Calculated properties

[r²SCAN] La2SiO5 (C2/c), +3% biaxial strain in the (001) plane, other dimensions held (remark: without LO-TO splitting): maximum zone-center phonon frequency (no LO-TO splitting) = 903 1/cm